Crystal & Case & Method & Remark & Result \\
\hline
Si–O bond cleavage in the silicon oxynitride cluster model Si(OSiH$_3$)$_2$(NH$_2$)-OSiH$_3$ by H$_3$PO$_4$ in aqueous solution & 3 further explicit waters, etchant at 1 mol/L, associative path & ωB97M-V/SMD//B3LYP-D4 & this method missed its lab check & Gibbs free energy of the third intermediate (adduct) relative to the separated reactants at 25 °C 18.9 kJ mol⁻¹; ΔG for forming the fourth intermediate, an adduct, from the isolated reactants at 25 °C 19.4 kJ mol⁻¹; ΔG‡ of TS4 (Si–O bond scission) measured from the separated reactants at 25 °C 33.2 kJ mol⁻¹; Gibbs free energy of the product complex relative to the separated reactants at 25 °C -6.0 kJ mol⁻¹ \\
NH$_3$ attack on a Si(OSiH$_3$)$_3$-OH cluster representing SiO$_2$ with Si–O bond rupture in aqueous medium & 3 further explicit waters, etchant at 1 mol/L, associative path & ωB97M-V/C-PCM//B3LYP-D4 & this method missed its lab check & Gibbs free energy of the third intermediate (adduct) relative to the separated reactants at 25 °C 79.5 kJ mol⁻¹; ΔG‡ of TS4 (Si–O bond scission) measured from the separated reactants at 25 °C 87.0 kJ mol⁻¹ \\
the aqueous cleavage of the Si-N bond of Si(NH2)2(OH)-N(SiH3)2 (a cluster model of silicon nitride) by water (helped by H3PO4) & 3 further explicit waters, etchant at 1 mol/L, associative path & ωB97M-V/SMD//B3LYP-D4 & this method missed its lab check & Gibbs free energy of the third intermediate (adduct) relative to the separated reactants at 25 °C -47.7 kJ mol⁻¹; ΔG for forming the fourth intermediate, an adduct, from the isolated reactants at 25 °C -55.2 kJ mol⁻¹; relative Gibbs energy of transition state 5 (Si–O scission, 25 °C, separated reactants = 0) -22.5 kJ mol⁻¹; relative Gibbs energy of intermediate 5 (adduct, 25 °C, separated reactants = 0) -48.1 kJ mol⁻¹; Gibbs energy of the sixth transition state relative to the separated reactants (Si-O forms, 25 °C) -13.8 kJ/mol; ΔG(isolated reactants → adduct IM6) at 25 °C -25.6 kJ mol⁻¹ \\
the aqueous cleavage of the Si-N bond of Si(NH2)3-NHSi(CH3)3 (a cluster model of SiCN) by acid hydrolysis with H3O⁺ & 3 further explicit waters, etchant at 1 mol/L, associative path & ωB97M-V/SMD//B3LYP-D4 & this method missed its lab check & Gibbs free energy of the third intermediate (adduct) relative to the separated reactants at 25 °C -84.2 kJ mol⁻¹; ΔG for forming the fourth intermediate, an adduct, from the isolated reactants at 25 °C -31.1 kJ mol⁻¹; ΔG(TS5) vs. separated reactants (H transfer, 25 °C) -26.9 kJ mol⁻¹; relative Gibbs energy of intermediate 5 (adduct, 25 °C, separated reactants = 0) -62.7 kJ mol⁻¹; Gibbs free energy of the product complex relative to the separated reactants at 25 °C -116.4 kJ mol⁻¹ \\
aqueous reaction Si(NH$_2$)$_3$-NHSiH$_3$ + HF + HCl (Si–N cleavage, silicon nitride cluster model) & 3 further explicit waters, etchant at 1 mol/L, its parts already together, associative path & PBE0-D3(BJ)/SMD//B3LYP-D4 & this method missed its lab check & Gibbs free energy of the third intermediate (adduct) relative to the separated reactants at 25 °C -145.5 kJ mol⁻¹; fourth transition-state free energy with respect to infinitely separated reactants (hydrogen transfer, 25 °C) -112.8 kJ mol⁻¹; ΔG for forming the fourth intermediate, an adduct, from the isolated reactants at 25 °C -114.3 kJ mol⁻¹; ΔG(TS5) vs. separated reactants (H transfer, 25 °C) -112.8 kJ mol⁻¹; relative Gibbs energy of intermediate 5 (adduct, 25 °C, separated reactants = 0) -118.5 kJ mol⁻¹; G(TS6, Si-N breaking) − G(separated reactants) at 25 °C -91.1 kJ mol⁻¹ \\
aqueous cleavage of the Si-O bond of SiF3-OSi(CH3)3 (a cluster model of a silylated oxide or low-k film) by acid hydrolysis with H3O⁺ & 3 further explicit waters, etchant at 1 mol/L, associative path & LC-ωPBE-D3(BJ)/SMD//B3LYP-D4 & this method missed its lab check; a structure keeps a stray imaginary mode & Gibbs free energy of the third intermediate (adduct) relative to the separated reactants at 25 °C 53.2 kJ mol⁻¹ \\
corner-site Si–N bond hydrolysis of Si(OH)-NH in the Si$_4$(NH)$_6$ cage (cluster representing silicon nitride, H substituents on the other corners, water as solvent, H$_3$PO$_4$ as promoter) & 3 further explicit waters, etchant at 1 mol/L, associative path & ωB97M-V/SMD//B3LYP-D4 & this method missed its lab check & Gibbs free energy of the third intermediate (adduct) relative to the separated reactants at 25 °C -16.8 kJ mol⁻¹; Gibbs energy ΔG of the 2-fold H-transfer transition state TS4 referenced to the separate reactants at 25 °C -10.5 kJ mol⁻¹; ΔG for forming the fourth intermediate, an adduct, from the isolated reactants at 25 °C -25.0 kJ mol⁻¹; relative Gibbs energy of intermediate 5 (adduct, 25 °C, separated reactants = 0) -15.0 kJ mol⁻¹; Gibbs free energy of the product complex relative to the separated reactants at 25 °C -108.5 kJ mol⁻¹ \\
aqueous etch step in which HF breaks the Si-N bond of SiF$_2$-NH in silicon nitride modeled as the ring cluster SiF$_2$NH(SiH$_2$NH)$_2$ & 3 further explicit waters, etchant at 1 mol/L, associative path & ωB97M-V/SMD//B3LYP-D4 & this method missed its lab check & Gibbs free energy of the third intermediate (adduct) relative to the separated reactants at 25 °C -9.3 kJ mol⁻¹; ΔG‡ of TS4 (Si–N bond scission) measured from the separated reactants at 25 °C 0.1 kJ mol⁻¹; Gibbs free energy of the product complex relative to the separated reactants at 25 °C -64.9 kJ mol⁻¹ \\
the aqueous cleavage of the Si-N bond of Si(NH2)2F-NHSiH3 (a cluster model of silicon nitride) by water (helped by NH4⁺) & 3 further explicit waters, etchant at 1 mol/L, associative path & PBE0-D3(BJ)/SMD//B3LYP-D4 & this method missed its lab check & Gibbs free energy of the third intermediate (adduct) relative to the separated reactants at 25 °C -24.3 kJ mol⁻¹; fourth transition-state free energy with respect to infinitely separated reactants (hydrogen transfer, 25 °C) -19.9 kJ mol⁻¹; ΔG for forming the fourth intermediate, an adduct, from the isolated reactants at 25 °C -26.4 kJ mol⁻¹; Gibbs energy of the fifth transition state relative to the separated reactants (Si-O forms and H transfer, 25 °C) 6.4 kJ/mol; relative Gibbs energy of intermediate 5 (adduct, 25 °C, separated reactants = 0) -35.4 kJ mol⁻¹; Gibbs energy of the sixth transition state relative to the separated reactants (2 H transfers, 25 °C) -18.0 kJ/mol \\
aqueous cleavage of the Si-O bond of Si(OH)2F-OSi(OH)3 (a cluster model of SiO2) by water (helped by NH4⁺) & 3 further explicit waters, etchant at 1 mol/L, associative path & r2SCAN-D4/SMD//B3LYP-D4 & this method missed its lab check & Gibbs free energy of the third intermediate (adduct) relative to the separated reactants at 25 °C 50.0 kJ mol⁻¹; Gibbs free energy of the product complex relative to the separated reactants at 25 °C 20.9 kJ mol⁻¹ \\
the aqueous cleavage of the Si-O bond of Si(OSiH3)F2-OSiH3 (a cluster model of SiO2) by HF & 6 further explicit waters, etchant at 1 mol/L, associative path & ωB97M-V/SMD//B3LYP-D4 & this method missed its lab check & Gibbs free energy of the third intermediate (adduct) relative to the separated reactants at 25 °C 23.4 kJ mol⁻¹; ΔG‡ of TS4 (Si–O bond scission) measured from the separated reactants at 25 °C 36.9 kJ mol⁻¹; Gibbs free energy of the product complex relative to the separated reactants at 25 °C 24.3 kJ mol⁻¹ \\
H$_3$PO$_4$-promoted Si–N hydrolysis of the silicon nitride model cluster Si(NHSiH$_3$)F$_2$-NHSiH$_3$ in water & 3 further explicit waters, etchant at 1 mol/L, associative path & ωB97M-V/C-PCM//B3LYP-D4 & this method missed its lab check & Gibbs free energy of the third intermediate (adduct) relative to the separated reactants at 25 °C 19.1 kJ mol⁻¹; Gibbs energy change from the isolated reactants to the fourth transition state (silicon–oxygen bond formation) at 25 °C 40.1 kJ mol⁻¹; ΔG for forming the fourth intermediate, an adduct, from the isolated reactants at 25 °C -8.3 kJ mol⁻¹; relative Gibbs energy of intermediate 5 (adduct, 25 °C, separated reactants = 0) -33.0 kJ mol⁻¹; Gibbs energy of the sixth transition state relative to the separated reactants (Si-O breaks and 3 H transfers, 25 °C) 41.6 kJ/mol; ΔG(isolated reactants → adduct IM6) at 25 °C 16.6 kJ mol⁻¹ \\